First-principles data

zinc hafnium tin oxide Zn2HfSnO6 (P21/c)
functional: LAK
remark: doubtful
direction-averaged hole mass mh (harmonic mean): 1.621 m_0

strontium palladium tin arsenide SrPd2SnAs (Fmm2)
functional: PBEsol
D(E) averaged from about 0.4 eV below to about 0.4 eV above EF: 0.464 states/eV per atom

hafnium titanium carbide HfTi3C2 (P63/mmc), neutral vacant Hf site, 48-atom cell, from the pure elements
functional: PET-OMat-S (machine-learned potential)
E_form: 1.97 eV

zinc tungstate (ZnWO4) (P21/c), (010) slab, 4.7 Å film
functional: HSE06
surface energy σ: 0.28 J/m^2

Mn4As6S3 (R3m), Si substituting for As (site 2 of 4), 1 in 12
functional: LDA
remark: doubtful: it includes the strain energy of another functional's geometry
substitution energy E_sub: -0.04 eV

scandium hafnium zirconium nitride ScHf2ZrN4 (P2/m), neutral vacant Sc site, 32-atom cell
functional: PBEsol
D(E) averaged from about 0.4 eV below to about 0.4 eV above EF: 0.247 states/eV per atom

Sc2In2S (R-3m), (11-20) surface, 5.2 Å film
functional: r2SCAN
WF: 3.63 eV

scandium gallium oxide Sc3GaO (P63/mmc), (10-10) slab, 21.0 Å film
functional: PBEsol
D(E) averaged from about 0.2 eV below to about 0.2 eV above EF: 1.023 states/eV per atom

calcium magnesium telluride Ca4MgTe5 (R-3m)
functional: LDA
remark: doubtful: it includes the strain energy of another functional's geometry
formation energy per atom: -1.51 eV atom⁻¹

Ni3Ge4 (C2/m), (001) surface, 9.3 Å film
functional: HISS
remark: doubtful: it includes the strain energy of another functional's geometry
surface energy σ: 1.28 J/m^2

TaRh3 intermetallic (P63/mmc)
functional: r2SCAN
D(E) averaged from about 0.2 eV below to about 0.2 eV above EF: 0.645 states/eV per atom

CaLa2Zn (P4/mmm), neutral N interstitial, 32-atom cell
functional: r2SCAN
maximum atomic displacement in the host lattice: 0.430 Å

Heusler MnCo2Si (Fm-3m), Ru substituting for Mn, 1 in 8
functional: HSE06
D(E) averaged from about 0.4 eV below to about 0.4 eV above EF: 0.219 states/eV per atom
near-EF spin polarization: 48.64 %
total spin moment ms of the cell: 41 Bohr magnetons
largest on-site spin moment: 3.516 Bohr magnetons

Nb5Ni (Cmmm), (010) surface, 13.2 Å film
functional: r²SCAN+rVV10
WF: 4.66 eV

orthorhombic nickel germanide(110) (Pnma), 4.3 Å film
functional: PBEsol
average nearest-neighbor distance ⟨dNN⟩: 2.367 Å
height difference between the highest and lowest nuclei in the film: 3.166 Å
shortest interatomic distance d_min: 2.342 Å

MgFeRhPt intermetallic (F-43m)
functional: HSE06
D(E) averaged from about 0.2 eV below to about 0.2 eV above EF: 0.320 states/eV per atom
near-EF spin polarization: -9.36 %
largest on-site spin moment: 3.784 Bohr magnetons

Eu2H3Cl (P-3m1), Br substituting for Cl, 1 in 4
functional: PBEsol
lattice constant a: 3.948 Å
lattice parameter c: 6.644 Å
mean dopant-site bond length (CN = 14): 3.176 Å
per-atom volume change ΔV/V0: 1.899 %

CsYbS2 (P63/mmc), Br substituting for S, 1 in 16
functional: PBEsol
substitution energy E_sub: -1.34 eV

Ga6As5Sb (Pm), Al substituting for Ga (site 2 of 6), 1 in 24
functional: vdW-DF2
remark: doubtful: it includes the strain energy of another functional's geometry
substitution energy E_sub: -0.70 eV

Sc4CSe2S (I-4m2)
functional: PBEsol
atomic volume: 17.4 Å^3/atom

ScTiCu4GaAl (P4/mmm), neutral vacant Al site, 32-atom cell, from the pure elements
functional: PBEsol
E_form: 2.96 eV

V6MnCo intermetallic (P4/mmm)
functional: r2SCAN
D(E) averaged from about 0.4 eV below to about 0.4 eV above EF: 0.828 states/eV per atom

La2YRhPd2Sn3 (Amm2)
functional: MACE-MPA-0 (machine-learned potential)
formation energy per atom: -0.94 eV atom⁻¹

W5Mo3 intermetallic (R32), (10-10) slab, 10.2 Å film
functional: optB88-vdW
D(E) averaged from about 0.2 eV below to about 0.2 eV above EF: 0.891 states/eV per atom

Ta2Mo2CN(11-20) (P-3m1), 9.3 Å film
functional: HSE06
WF: 3.74 eV

silver bismuth telluride (AgBiTe2) (R-3m), Sb substituting for Te, 1 in 14
functional: r2SCAN
substitution energy E_sub: 0.82 eV

HfCuSiAs(100) (P4/nmm), 3.6 Å film
functional: AM05
WF: 4.56 eV

osmium arsenide Os3As2 (P-3m1)
functional: SevenNet-0 (machine-learned potential)
atomic volume: 16.0 Å^3/atom

InPd4Sb3, (010) film, about 11 Å thick (on the ordered crystal's own axes)
functional: PBEsol
remark: doubtful: the cells may differ in a second way, such as a distortion that only some of them made, so their differences needn't come from the stated change
geometric thickness (center to center of the outermost atoms): 10.67 Å

copper germanide (Cu3Ge) (P63/mmc), (10-11) slab, 12.2 Å film
functional: r2SCAN
D(E) averaged from about 0.2 eV below to about 0.2 eV above EF: 0.297 states/eV per atom

Cd3S2Te(100) (Imm2), 4.3 Å film
functional: HSE06
ionization potential: 6.32 eV

Li3PrSb2 (P-3m1)
functional: LDA
net spin moment: 0.37 Bohr magnetons per atom